Calculated properties

At the HSE06 on r2SCAN geometries level, Ti on Ge's site at the 90° Shockley partial in Ge in Fd-3m (Burgers vector 1/6⟨112⟩, line along ⟨110⟩, glide plane (111), core structure: glide set, with the double-period reconstruction, one defect per 16.1 Å of line) (remark: the same calculation in r2SCAN missed its lab check in Si; an electronic state is unsure) shows a binding energy to the dislocation in charge state -1 (positive = attractive) of 1.27 eV and a binding energy to the dislocation in charge state 0 (positive = attractive) of 1.06 eV.
At the r²SCAN level, Cd on In's site at the P core of the 30° Shockley partial in InP in F-43m (Burgers vector 1/6⟨112⟩, line along ⟨110⟩, glide plane (111), core structure: glide set, with its core atoms paired along the line, one defect per 16.7 Å of line) (remark: this method missed its lab check in Si; includes the potential of a charged line, which depends on the cell) shows a binding energy to the dislocation in charge state -1 (positive = attractive) of 0.38 eV.
At the r²SCAN level, Sn on Ga's site at the As core of the 90° Shockley partial in GaAs in F-43m (Burgers vector 1/6⟨112⟩, line along ⟨110⟩, glide plane (111), core structure: glide set, with the double-period reconstruction, one defect per 16.0 Å of line) (remark: this method missed its lab check in Si; includes the potential of a charged line, which depends on the cell) shows a dislocation binding energy with the Fermi level at the middle of the band gap, positive if attractive, defect charge +1 in the bulk and -1 at the dislocation core of 0.18 eV and a binding energy to the dislocation in charge state +1 (positive = attractive) of -0.07 eV.
At the r²SCAN level, interstitial Co at the perfect screw dislocation in Si in Fd-3m (Burgers vector 1/2⟨110⟩, line along ⟨110⟩, core structure: glide set, reconstructed with a double period, one defect per 15.4 Å of line) (remark: this method missed its lab check; for the charge and state that HSE06 prefers; the clean core has a lower form, which was corrected for) shows a dislocation binding energy for a Fermi level 0.21 eV above the valence band maximum, positive if attractive of 0.28 eV and a dislocation binding energy for a Fermi level 0.57 eV above the valence band maximum, positive if attractive of 0.82 eV.
According to dielectric-dependent r2SCAN hybrid on r2SCAN geometries, V on Si's site at the Si core of the Frank partial of vacancy type in SiC in P6₃mc (4H, 1/4[0001] Burgers vector, ⟨11-20⟩ line, (0001) fault, lowest core configuration found, one defect per 12.3 Å of dislocation line) (remark: the same calculation in r2SCAN missed its lab check in Si) has a binding energy to the dislocation in charge state 0 (positive = attractive) of 1.21 eV.
At the GGA-PBEsol level, Zn on Ta's site at the 1/2⟨111⟩ screw dislocation in Ta in Im-3m (b = 1/2⟨111⟩, line direction ⟨111⟩, defect spacing of 8.5 Å along the line) (remark: the same calculation in r2SCAN missed its lab check) shows a defect–dislocation binding energy, positive for attraction of 0.28 eV.
According to r²SCAN, Si on P's site at the Ga core of the Lomer edge dislocation in GaP in F-43m (Burgers vector 1/2⟨110⟩, line along ⟨110⟩, glide plane (001), core structure: 5/7 ring, one defect per 15.4 Å of line) (remark: this method missed its lab check in Si; includes the potential of a charged line, which depends on the cell; the crystal between the cell's cores is strongly sheared) has a dislocation binding energy for a Fermi level 0.34 eV above the valence band maximum, positive if attractive of 0.66 eV and a dislocation binding energy for a Fermi level 1.14 eV above the valence band maximum, positive if attractive of 0.52 eV.
At the r²SCAN level, B on Ga's site at the threading edge (a-type) dislocation in GaN in P6₃mc (Burgers vector 1/3⟨11-20⟩, line along [0001], glide plane (1-100), core structure: 5/7 ring, one defect per 10.4 Å of line) (remark: this method missed its lab check in Si) shows a dislocation binding energy for a Fermi level 1.14 eV above the valence band maximum, positive if attractive of 2.74 eV and a dislocation binding energy for a Fermi level 1.99 eV above the valence band maximum, positive if attractive of 2.74 eV.
At the r2SCAN on PBEsol geometries level, Zn on Nb's site at the 1/2⟨111⟩ screw dislocation in Nb in Im-3m (Burgers vector 1/2⟨111⟩, line along ⟨111⟩, one defect per 8.5 Å of line) (remark: this method missed its lab check in other metals) shows a defect–dislocation binding energy, positive for attraction of 0.12 eV.
At the r²SCAN level, Au on B's site at the B core of the 90° Shockley partial in BAs in F-43m (Burgers vector 1/6⟨112⟩, line along ⟨110⟩, glide plane (111), core structure: glide set, with the double-period reconstruction, one defect per 13.5 Å of line) (remark: this method missed its lab check in Si) shows a binding energy to the dislocation in charge state +1 (positive = attractive) of 2.47 eV and a binding energy to the dislocation in charge state 0 (positive = attractive) of 2.21 eV.
At the HSE06 on r2SCAN geometries level, Si on As's site at the Al core of the 90° Shockley partial in AlAs in F-43m (Burgers vector 1/6⟨112⟩, line along ⟨110⟩, glide plane (111), core structure: glide set, with the double-period reconstruction, one defect per 16.1 Å of line) (remark: the same calculation in r2SCAN missed its lab check in Si; includes the potential of a charged line, which depends on the cell) shows a dislocation binding energy with the Fermi level at the middle of the band gap, positive if attractive, defect charge -1 in the bulk and +1 at the dislocation core of 0.81 eV and a binding energy to the dislocation in charge state -1 (positive = attractive) of 0.07 eV.
According to GGA-PBEsol, Os on Mo's site at the 1/2⟨111⟩ 71° mixed dislocation in Mo in Im-3m (Burgers vector 1/2⟨111⟩, line along ⟨111⟩, glide plane (110), one defect per 8.1 Å of line) (remark: the same calculation in r2SCAN missed its lab check in other metals) has a defect–dislocation binding energy, positive for attraction of 0.62 eV.
At the HSE06 on r2SCAN geometries level, O on N's site at the threading screw (c-type) dislocation in AlN in P6₃mc ([0001] Burgers vector, [0001] line, energetically preferred core among those found, defect–defect distance along the line 10.0 Å) (remark: the same calculation in r2SCAN missed its lab check in Si) shows a dislocation binding energy for a Fermi level 1.8 eV above the valence band maximum, positive if attractive of 1.61 eV and a dislocation binding energy for a Fermi level 3.94 eV above the valence band maximum, positive if attractive of 2.80 eV.
According to r2SCAN on PBEsol geometries, Cu on Ag's site at the 1/2⟨110⟩ edge dislocation in Ag in Fm-3m (Burgers vector b = 1/2⟨110⟩, ξ = ⟨112⟩, glide on (111), linear defect density of 1 per 9.9 Å) (remark: this method missed its lab check) has a defect–dislocation binding energy, positive for attraction of 0.15 eV.